Computed values

Compound; Space group; Functional; ΔH_mix relative to LiLuTe2 (P-3m1) and AgLuTe2 (P-3m1) [meV per atom]
Lu2AgLiTe4; P2/m, monoclinic; PET-MAD-S 1.6 (machine-learned potential); -1.839